[PET-OMAD-S (machine-learned potential)] magnesium tin nitride (P6̄m2, No. 187), neutral Sn vacancy, 32-atom supercell, elemental reference states: energy of formation = 6.83 eV
[DFT (PBE)] Si₄C₃Ge (I4̄2m, No. 121), neutral antisite Ge on the C sublattice (site 2 of 2), 32-atom supercell, elemental reference states: energy of formation = 2.36 eV
[DFT (PBEsol)] HfZrCN (R3m, No. 160), neutral Zr vacancy, 28-atom supercell, elemental reference states: energy of formation = 5.74 eV
[DFT-LDA] rhombohedral BFO, neutral antisite Bi on the Fe sublattice, 30-atom supercell, elemental reference states (remark: doubtful: it includes the strain energy of another functional's geometry): energy of formation = 1.82 eV
[rVV10] Sn₃PtSe₈ (P3̄m1, No. 164), neutral Se vacancy (site 3 of 4), 36-atom supercell, elemental reference states: energy of formation = 1.90 eV
[PET-OMat-S (machine-learned potential)] ZrRuO₄ (Cmmm, No. 65), neutral Zr vacancy, 24-atom supercell, elemental reference states: energy of formation = 9.82 eV
[DFT (PBE)] MoNbN₂ (P6̄m2, No. 187), neutral Mo vacancy, 36-atom supercell, elemental reference states: energy of formation = -1.72 eV
[DFT (PBE)] TiNb₂Mo₂N₅ (P3m1, No. 156), neutral antisite Ti on the Mo sublattice (site 1 of 2), 40-atom supercell, elemental reference states: energy of formation = -3.41 eV
[rev-vdW-DF2] MoVS2Se2 (P3m1), neutral Mo-on-Se antisite (next to 3 V), 24-atom cell, from the pure elements: energy of formation = 2.94 eV
[SevenNet-0 (machine-learned potential)] beta-germanium(IV) nitride (P6₃/m, No. 176), neutral Ge vacancy, Ge-rich limit, 28-atom supercell: energy of formation = 8.53 eV
[PET-OMat-S (machine-learned potential)] Ta2F (Fmmm), neutral F vacancy, 36-atom cell, Ta-rich: energy of formation = 2.35 eV
[DFT (PBEsol)] KInBr₂ (P3̄m1, No. 164), neutral interstitial Br, 36-atom supercell, elemental reference states (remark: doubtful: it includes the strain energy of another functional's geometry): energy of formation = -0.10 eV
[r2SCAN meta-GGA] Al₂NP (R3̄m, No. 166), neutral antisite Al on the P sublattice, 28-atom supercell, elemental reference states: energy of formation = 1.05 eV
[DFT (PBEsol)] YCI, neutral I vacancy in a sheet, 24-atom supercell, elemental reference states: energy of formation = 2.79 eV
[MACE-MPA-0 (machine-learned potential)] ordered Ga₁.₅Al₀.₅O₃ (Cm, No. 8), neutral antisite Al on the Ga sublattice (site 3 of 3), 30-atom supercell, elemental reference states: energy of formation = -2.83 eV
[TPSS] YSc₂In₂N₅ (Cm, No. 8), neutral N vacancy (next to 3 In and 3 Sc), 30-atom supercell, elemental reference states (remark: doubtful: it includes the strain energy of another functional's geometry): energy of formation = 2.34 eV
[PW91] GaAl2PAs2 (P3m1), neutral Ga-on-Al antisite (next to 1 As and 3 P), 24-atom cell, from the pure elements (remark: doubtful: it includes the strain energy of another functional's geometry): energy of formation = 0.49 eV
[DFT (PBEsol)] Ta₅NbN₆ (Cm, No. 8), neutral Ta vacancy (site 3 of 4), 24-atom supercell, elemental reference states: energy of formation = 4.65 eV
[DFT (PBE)] Mg₆ZnS₇ (R3̄m, No. 166), neutral S vacancy (site 3 of 4), 42-atom supercell, elemental reference states: energy of formation = 4.14 eV
[DFT-LDA] ordered GaAs₀.₅Sb₀.₅ (P3m1, No. 156), neutral Ga vacancy (next to 1 As and 3 Sb), 36-atom supercell, elemental reference states (remark: doubtful: it includes the strain energy of another functional's geometry): energy of formation = 2.22 eV
[DFT (PBEsol)] ordered Mg₀.₂₅Zn₀.₇₅O (Amm2, No. 38), neutral O vacancy (next to 1 Mg and 3 Zn), 32-atom supercell, elemental reference states: energy of formation = 4.28 eV
[PET-OMAD-S (machine-learned potential)] Ti₃CN₂ (P3̄m1, No. 164), neutral antisite C on the N sublattice, 24-atom supercell, elemental reference states: energy of formation = 1.91 eV
[PET-MAD-S 1.6 (machine-learned potential)] In₂SiS (R3m, No. 160), neutral S vacancy, 28-atom supercell, elemental reference states: energy of formation = 2.44 eV
[DFT-LDA] antimony arsenide (R3m, No. 160), neutral Sb vacancy, As-rich limit, 32-atom supercell: energy of formation = 1.73 eV